Crystal & Symmetry & Case & Method & Remark & Result \\
\hline
MgCd2HgS4 & No. 6 & bismuth at the magnesium position (BiMg), 1 of 4 replaced & r2SCAN+rVV10 & - & substitution energy E_sub 4.19 eV \\
fergusonite terbium tantalate & - & - & r2SCAN & - & magnetization M 1.00 μB per atom \\
Nb2WCrC2 & No. 99 & - & HSE06 & - & electronic DOS in a window of about ±0.4 eV centered on the Fermi energy 0.416 states/eV per atom \\
Y2ZnSn & No. 2 & indium at the tin position (InSn), 1 of 8 replaced & r2SCAN & - & lattice parameter a 4.235 angstrom; b lattice parameter 6.009 angstrom; c 8.592 angstrom; ⟨d⟩ from the doped site to its 2 NNs 2.760 angstrom; relative change in volume per atom 0.129 % \\
TiTa2Nb6 & No. 12 & - & r2SCAN & - & electronic DOS in a window of about ±0.2 eV centered on the Fermi energy 1.383 states/eV per atom \\
Nb2AlC MAX phase & No. 194 & tin at the aluminum position (SnAl), 25% Sn doping & rSCAN & - & electronic DOS in a window of about ±0.4 eV centered on the Fermi energy 0.402 states/eV per atom \\
HfPd9Zn2 & No. 123 & magnesium at the zinc position (MgZn), 1 of 4 replaced & PBEsol & - & electronic DOS in a window of about ±0.4 eV centered on the Fermi energy 0.795 states/eV per atom \\
RuAl2 & No. 139 & arsenic at the ruthenium position (AsRu), 1 of 9 replaced & r2SCAN & - & substitution energy E_sub 4.34 eV \\
spinel Mg2VO4 & - & chlorine at the oxygen position (Cl_O), 12.5% Cl doping & HSE06 & - & cell spin magnetic moment 3 Bohr magnetons; largest local spin magnetic moment μ_spin 1.810 Bohr magnetons \\
LaSc2Ga4 & No. 71 & (001) slab, 8.8 Å thin film & r2SCAN+SOC & - & calculated band gap E_g 0.00 eV \\
Mg2Pd4In3 & No. 164 & neutral magnesium antisite on the palladium site (MgPd) (8-fold site), 36-atom supercell, elemental reference states & r2SCAN+SOC & doubtful: it includes the strain energy of another functional's geometry & E_form 0.99 eV \\
Ge6S3SeTe2 & No. 6 & neutral tellurium vacancy (VTe) (site 2 of 2), calculated in a cell of 24 atoms & WC & - & calculated E_gap (HOMO-LUMO) 0.183 eV \\